compound	space group	measured	method	remark	calculated energy band gap [eV]
B₇Ga₂₄N₃₂Nb	P1	-	DD-r2SCANH with spin-orbit coupling	-	2.00
As₈CsIn₉Te₂	I4̄m2	-	r2SCAN	-	0.16
As₃O₁₂Pb₄Rb	P6₃	-	HSE06	-	4.65
CuLaNi₂O₁₂Sr₂Te₂	P2₁	-	r2SCAN+U	-	0.68
Ag2ZnBe3Al2Te8	P1	-	HSE06	-	2.55
MgAl28O42	P3	-	GW (G0W0 from r2SCAN)	-	3.34
CuGe2P3	Cc	CuGe2P3 (phase not stated): band gap 0.9 eV (298 K)	HSE06 with spin-orbit coupling	-	0.63
Er₂K₃RhS₆	C2/m	-	r2SCAN	4f levels left out	1.88
BaCaO₄Si	Pnma	-	HSE06	-	6.08
As₃₂NaSc₃₆Te₈	C2/m	-	r2SCAN+rVV10	-	0.00
AsCu₅S₇Si	P2₁	-	HSE06	-	1.46
Ag₂AlBSe₄	I4̄	-	an optimally tuned hybrid with spin-orbit coupling	-	2.83